Computed values

[r2SCAN meta-GGA] W solutes at the coherent Σ3 (112) twin, tilt axis [11̄0], in bcc Mo, substituted for Mo, areal solute concentration 2.74 atoms/nm² (remark: the solute's site lies off the boundary plane): shortest W–Mo interatomic distance = 2.73 angstrom, q_Bader(W solute) = -0.17 e, expansion normal to the boundary relative to the clean boundary = 0.00 angstrom